Computed values

When Ag₃PaO₄ (space group C2/m, monoclinic) is calculated with r2SCAN, the magnetization M is 0.0 μ_B/atom.

We ran r2SCAN on Ba2RhPd (space group Pmma) (remark: the magnetic order is undecided) and found that its magnetization M is 0.1 μ_B/atom.

When NaH (space group Pm-3m) is calculated with r2SCAN+rVV10, the magnetization M is 0.0 μ_B/atom.

When NaAg₂Mg₂Ga₃S₈ (space group P2, monoclinic) is calculated with HSE06, the magnetization M is 0.0 μ_B/atom.